Calculated properties

DFT (PBEsol) gives As at the Zn position in OZn (defect charge of +1) (remark: rough, as an atom is too loosely held to be harmonic; rough, as it relaxed to another structure than r2SCAN's; that move may be an artifact of one k-point) a stretching force constant between As and O (the 2 nearest O) of 9.2 eV/Å², a stretching force constant between As and O (the 3rd nearest O) of 7.5 eV/Å² and a stretching force constant between As and O (the 4th nearest O) of 0.5 eV/Å².